Simulation summary

Compound; Space group; Case; Functional; Remark; Result
AlInCu₂O₄; P2/m, monoclinic; -; LDA; doubtful: it includes the strain energy of another functional's geometry; formation energy from the elements -1.77 eV atom⁻¹
berlinite-type GaPO₄; -; (0001) in-plane biaxial strain of +3.6%; LDA; -; "strain energy 5.510 meV/atom; average in-plane stress (tensile positive) 2.270 GPa"
NbTaLiNaO₆; R3, rhombohedral; (0001) in-plane biaxial strain of +1.5%; HSE06@PBE; -; calculated bandgap energy 4.99 eV
BaCoPdAs2; I-4m2; -; PW91; not the ground state; calculated bandgap energy 0.00 eV